r2SCAN meta-GGA run on CaCuTeF in P4/nmm finished: in-plane electron effective mass m*ab = 1.2 m_e, effective electron mass in the c direction = 0.99 m_e
r2SCAN meta-GGA run on NaPtRhO4 in Imma finished: electron effective mass along b = 0.97 m_e, a-axis electron effective mass = 1.2 m_e, effective electron mass in the c direction = 2.0 m_e
r2SCAN+rVV10 run on AgGaTeSe in I212121 finished: effective electron mass in the c direction = 0.094 m_e, a-axis electron effective mass = 0.098 m_e, electron effective mass along b = 0.12 m_e
r2SCAN+U run on Nd4Ni3O8 in I4/mmm finished: in-plane electron effective mass m*ab = 1.7 m_e, effective electron mass in the c direction = 9.2 m_e